Calculated properties

Within r2SCAN, PdRh2V (space group P4/mmm, tetragonal) is found to have an electric field gradient V_zz at V of -0.22 ×10²¹ V/m², a V-site field-gradient asymmetry parameter of 0.00, a magnitude of C_Q(V) of 0.280 MHz, a frequency of the uppermost V NQR line of 0.060 MHz, an electric field gradient V_zz at Rh of -2.89 ×10²¹ V/m² and a Rh-site field-gradient asymmetry parameter of 0.53.

ordered Cs0.5Na0.5InI2 (space group P2/m, monoclinic) was studied in r2SCAN+rVV10, where its electric field gradient V_zz at Cs equals -3.27 ×10²¹ V/m², its Cs-site field-gradient asymmetry parameter equals 0.39, its magnitude of C_Q(Cs) equals 0.271 MHz, its frequency of the uppermost Cs NQR line equals 0.057 MHz, its electric field gradient V_zz at Na equals -0.145 ×10²¹ V/m² and its Na-site field-gradient asymmetry parameter equals 0.65.

Within r2SCAN, Pd5TiMg4 (space group P4/mmm, tetragonal) is found to have an electric field gradient V_zz at Ti of 0.73 ×10²¹ V/m², a Ti-site field-gradient asymmetry parameter of 0.00, a magnitude of C_Q(Ti) of 4.36 MHz and a frequency of the uppermost Ti NQR line of 0.934 MHz.

Within r2SCAN, SrGe (space group Pnma) is found to have an electric field gradient V_zz at Sr of 4.31 ×10²¹ V/m², a Sr-site field-gradient asymmetry parameter of 0.06, a magnitude of C_Q(Sr) of 31.8 MHz, a frequency of the uppermost Sr NQR line of 5.29 MHz, an electric field gradient V_zz at Ge of -12.4 ×10²¹ V/m² and a Ge-site field-gradient asymmetry parameter of 0.63.

Within r2SCAN, Cr2V4C3S3 (space group C2/c, monoclinic) is found to have an electric field gradient V_zz at Cr of 0.39 ×10²¹ V/m², a Cr-site field-gradient asymmetry parameter of 0.35, a magnitude of C_Q(Cr) of 1.40 MHz and a frequency of the uppermost Cr NQR line of 0.716 MHz.

Within r2SCAN+rVV10, ZrPuK2Te4 (space group P2/m, monoclinic) is found to have an electric field gradient V_zz at Zr of -2.67 ×10²¹ V/m², a Zr-site field-gradient asymmetry parameter of 0.15, a magnitude of C_Q(Zr) of 11.3 MHz and a frequency of the uppermost Zr NQR line of 3.39 MHz.

Within r2SCAN+rVV10, LaGeTe3 (space group P21/c, monoclinic) is found to have an electric field gradient V_zz at La of -5.58 ×10²¹ V/m², a La-site field-gradient asymmetry parameter of 0.82, a magnitude of C_Q(La) of 27.8 MHz, a frequency of the uppermost La NQR line of 5.53 MHz, an electric field gradient V_zz at Ge of -4.92 ×10²¹ V/m² and a Ge-site field-gradient asymmetry parameter of 0.47.

ordered Rb0.5K0.5Se0.5S0.5 (space group P3m1, trigonal) was studied in r2SCAN+rVV10, where its electric field gradient V_zz at Rb equals -0.149 ×10²¹ V/m², its Rb-site field-gradient asymmetry parameter equals 0.00, its magnitude of C_Q(Rb) equals 0.481 MHz, its frequency of the uppermost Rb NQR line equals 0.241 MHz, its electric field gradient V_zz at K equals 0.78 ×10²¹ V/m² and its K-site field-gradient asymmetry parameter equals 0.00.

CuMnTeS (space group R3m) was studied in r2SCAN, where its electric field gradient V_zz at Cu equals -4.66 ×10²¹ V/m², its Cu-site field-gradient asymmetry parameter equals 0.05, its magnitude of C_Q(Cu) equals 24.8 MHz, its frequency of the uppermost Cu NQR line equals 12.4 MHz, its electric field gradient V_zz at Mn equals 2.84 ×10²¹ V/m² and its Mn-site field-gradient asymmetry parameter equals 0.01.

Within r2SCAN, Nb6C3N (space group R3, rhombohedral) is found to have an electric field gradient V_zz at N of 0.20 ×10²¹ V/m², a N-site field-gradient asymmetry parameter of 0.00, a magnitude of C_Q(N) of 0.100 MHz and a frequency of the uppermost N NQR line of 0.075 MHz.

Al5Pd2Ca (space group Immm, orthorhombic) was studied in r2SCAN, where its electric field gradient V_zz at Ca equals 2.97 ×10²¹ V/m², its Ca-site field-gradient asymmetry parameter equals 0.15, its magnitude of C_Q(Ca) equals 2.93 MHz, its frequency of the uppermost Ca NQR line equals 0.626 MHz, its electric field gradient V_zz at Pd equals -1.92 ×10²¹ V/m² and its Pd-site field-gradient asymmetry parameter equals 0.45.

Within r2SCAN, TaHf5C4 (space group C2/m, monoclinic) is found to have an electric field gradient V_zz at Ta of -11.2 ×10²¹ V/m², a Ta-site field-gradient asymmetry parameter of 0.16, a magnitude of C_Q(Ta) of 855 MHz and a frequency of the uppermost Ta NQR line of 183 MHz.